{"compound": "rock-salt LaS", "method": "DFT-PBEsol", "average DOS within approximately ±0.4 eV of the Fermi level [states/eV per atom]": 0.493}
{"compound": "Fe2Pt2PdMn2Ni", "space_group": "C2/m", "method": "DFT-HSE06", "average DOS within approximately ±0.4 eV of the Fermi level [states/eV per atom]": 0.291, "near-E_F spin polarization [%]": -29.33, "maximum spin magnetic moment on a single atom [μ_B]": 4.116}
{"compound": "Ti2NbRu6Al3", "space_group": "P-3m1", "system": "neutral Al-on-Ti antisite, 36-atom cell", "method": "r2SCAN+SOC", "average DOS within approximately ±0.4 eV of the Fermi level [states/eV per atom]": 0.630}
{"compound": "CaY2HfAs4", "space_group": "P2/m", "system": "Bi substituting for Ca (Bi(Ca)), 1/4 substitution", "method": "DFT-r2SCAN", "average DOS within approximately ±0.4 eV of the Fermi level [states/eV per atom]": 0.127}